Calculated properties

Q: What does DFT-PBEsol give for BaCaMg4As4 (P2/m) (-1.6% biaxial strain in the (001) plane)?
A: The a is 7.260 Å, the cell length b is 4.334 Å, the length of lattice vector c is 7.704 Å, the density is 3.934 g/cm^3, the mean NN distance is 2.739 Å and the shortest Ba nearest-neighbour distance is 3.198 Å.

Q: What does PET-OMAD-S (machine-learned potential) give for monoclinic Ta<sub>4</sub>WC<sub>5</sub> (C2/m) (remark: without LO-TO splitting)?
A: The highest-frequency Γ mode without LO–TO splitting is 689 1/cm.

Q: What does DFT (r2SCAN) give for monoclinic Ru<sub>2</sub>PdNiSi<sub>8</sub> (P2/m)?
A: The heat of formation is -0.29 eV atom⁻¹.

Q: What does PET-MAD-S 1.6 (machine-learned potential) give for cubic Ca<sub>3</sub>CTe (Pm-3m)?
A: The heat of formation is -0.75 eV atom⁻¹.

Task: estimate the Tersoff (force field) result for wurtzite Si<sub>0.5</sub>Ge<sub>0.5</sub> (P6<sub>3</sub>mc) ((10-10) in-plane biaxial strain of +2.4%).
Answer: frequency of the lowest Γ-point optical mode (negative values denote imaginary frequencies) 126.7 1/cm

Task: estimate the DFT-PBE result for CdSiO3 (R32) (on the lattice of ZnSiO3).
Answer: effective mass of electrons 0.36 mₑ

Task: estimate the GW (G0W0 from PBE) result for cubic SrTiO3 (Pm-3m) (+1.5% uniaxial strain along [111]).
Answer: computed min. direct gap 3.667 eV
Experiment gives unstrained SrTiO3 (cubic perovskite, Pm-3m) a smallest direct gap of 3.75 eV (Γ-Γ).

Q: What does DFT (r2SCAN) give for trigonal ordered Zn<sub>0.75</sub>Hg<sub>0.25</sub>S (P3m1)?
A: The density is 5.178 g/cm^3, the mean NN distance is 2.355 Å, the a is 3.879 Å, the length of lattice vector c is 12.92 Å and the avg. NN distance at the Zn site (4 neighbors) is 2.354 Å.

Q: What does PBE+D3(BJ) give for cubic CuO (Fm-3m)?
A: The electronic DOS in a window of about ±0.2 eV centered on the Fermi energy is 0.737 states/eV per atom, the ⟨v<sub>F</sub>⟩ is 4.612 10⁵ m/s and the relative energy E<sub>rel</sub> (reference: P42/mmc structure) is 122.7 meV atom⁻¹.

Q: What does MACE-MPA-0+D3(BJ) (machine-learned potential) give for monoclinic ordered Sn<sub>0.125</sub>Si<sub>0.875</sub>C (Cm)?
A: The heat of formation is -0.16 eV atom⁻¹.

Task: estimate the DFT-PBEsol result for trigonal In<sub>2</sub>AlP<sub>2</sub>As (P3m1).
Answer: heat of formation -0.27 eV atom⁻¹

Task: estimate the DFT (LDA) result for hexagonal CrN (P-6m2).
Answer: electronic DOS in a window of about ±0.2 eV centered on the Fermi energy 0.636 states/eV per atom and ⟨v<sub>F</sub>⟩ 3.605 10⁵ m/s

Q: What does r2SCAN+rVV10 give for hexagonal ZrMo<sub>3</sub>N<sub>4</sub> (P-6m2) (P3m1 ordering, 6% unlike pairs)?
A: The heat of formation is -0.76 eV atom⁻¹.

Q: What does DFT-PBE give for orthorhombic Ta<sub>2</sub>CrC<sub>3</sub> (Immm)?
A: The volume is 10.6 Å³/atom.

Task: estimate the PET-MAD-S 1.6 (machine-learned potential) result for orthorhombic Pb<sub>3</sub>S<sub>2</sub>Se (Immm) (uniaxial strain ∥ [100]: +1.5%) (remark: without LO-TO splitting).
Answer: highest-frequency Γ mode without LO–TO splitting 197 1/cm

Task: estimate the MACE-MPA-0 (machine-learned potential) result for orthorhombic TaSi<sub>4</sub>CGe<sub>4</sub> (Imm2) (remark: without LO-TO splitting).
Answer: highest-frequency Γ mode without LO–TO splitting 473 1/cm

Task: estimate the DFT-PBEsol result for orthorhombic MnFePtPd (Cmmm) (ε<sub>biax</sub> = +2% in the (001) plane, all other strains zero).
Answer: electronic DOS in a window of about ±0.2 eV centered on the Fermi energy 0.965 states/eV per atom, spin polarization ratio near the Fermi energy -53.83 %, max. atomic spin moment m<sub>s</sub> 3.613 Bohr magnetons, E<sub>strained</sub> − E<sub>unstrained</sub> 13.83 meV atom⁻¹ and average in-plane stress (tensile positive) 7.796 GPa

Q: What does DFT-PBEsol give for rhombohedral InBe<sub>4</sub>Au<sub>3</sub> (R3)?
A: The electronic DOS in a window of about ±0.2 eV centered on the Fermi energy is 0.228 states/eV per atom.

Task: estimate the DFT-PBE result for monoclinic TiSi<sub>2</sub>O<sub>6</sub> (C2) ((001) in-plane biaxial strain of -3%).
Answer: directional harmonic mean hole mass ⟨1/m<sub>h</sub>*⟩⁻¹ 2.699 mₑ, E<sub>strained</sub> − E<sub>unstrained</sub> 6.074 meV atom⁻¹ and average in-plane stress (tensile positive) -1.973 GPa

Q: What does DFT-PBE give for monoclinic AuAgSn<sub>3</sub> (C2) ([001], [010] shear strain component = +1.2%)?
A: The electronic DOS in a window of about ±0.2 eV centered on the Fermi energy is 0.374 states/eV per atom.

Q: What does DFT-PBEsol give for monoclinic AgAl<sub>7</sub> (C2/m) (under 3 GPa)?
A: The electronic DOS in a window of about ±0.2 eV centered on the Fermi energy is 0.370 states/eV per atom.

Task: estimate the DFT (LDA) result for trigonal TaMo<sub>2</sub>CrN<sub>4</sub> (P3m1) (remark: doubtful).
Answer: electronic DOS in a window of about ±0.2 eV centered on the Fermi energy 0.385 states/eV per atom

Task: estimate the DFT-PBE result for Ga4AsP3 (P-43m) (+2.4% uniaxial strain along [110]).
Answer: computed min. direct gap 0.980 eV

Task: estimate the MACE-MPA-0 (machine-learned potential) result for monoclinic Ti<sub>2</sub>NiAl<sub>5</sub> (P2) (remark: without LO-TO splitting).
Answer: highest-frequency Γ mode without LO–TO splitting 306 1/cm

Task: estimate the revTPSS result for Li2AuSn (F-43m) (-1.2% biaxial strain in the (111) plane).
Answer: electronic DOS in a window of about ±0.2 eV centered on the Fermi energy 0.247 states/eV per atom and ⟨v<sub>F</sub>⟩ 10.70 10⁵ m/s

Q: What does r2SCAN+rVV10 give for monoclinic Y<sub>6</sub>AlN<sub>7</sub> (C2/m)?
A: The heat of formation is -1.82 eV atom⁻¹.

Task: estimate the DFT (r2SCAN) result for rock-salt InN (Fm-3m).
Answer: shear modulus (VRH average) 109.1 GPa, Young's modulus E in the Hill approximation 273.6 GPa, C<sub>11</sub> 292.4 GPa, C<sub>12</sub> 132.2 GPa and C<sub>44</sub> 134.2 GPa

Task: estimate the DFT-PBEsol result for tetragonal RbCuMnS<sub>2</sub> (I-4m2) ((100) in-plane biaxial strain of -1%).
Answer: length of lattice vector c 13.29 Å, density 4.479 g/cm^3, mean NN distance 2.553 Å, shortest Cu nearest-neighbour distance 2.346 Å, maximum first-shell bond length around copper 2.357 Å and ε<sub>zz</sub> (z normal to the (100) plane) 0.482 %

Task: estimate the PBE0 result for geikielite (MgTiO3) (R-3) (at 6 GPa).
Answer: computed energy band gap 6.06 eV
As measured, MgTiO3 (geikielite, R-3) at ambient pressure has a band gap of 3.7 eV.

Q: What does WC give for delta1-MoN ((0001) in-plane biaxial strain of -3%)?
A: The electronic DOS in a window of about ±0.2 eV centered on the Fermi energy is 0.513 states/eV per atom and the ⟨v<sub>F</sub>⟩ is 6.823 10⁵ m/s.

Task: estimate the PET-OMat-S (machine-learned potential) result for hexagonal CeNiPdAl<sub>3</sub> (P6<sub>3</sub>/mmc).
Answer: volume 17.3 Å³/atom

Task: estimate the DFT-PBE result for trigonal ordered CuIn<sub>0.5</sub>Al<sub>0.5</sub>S<sub>2</sub> (P-3m1).
Answer: volume 21.2 Å³/atom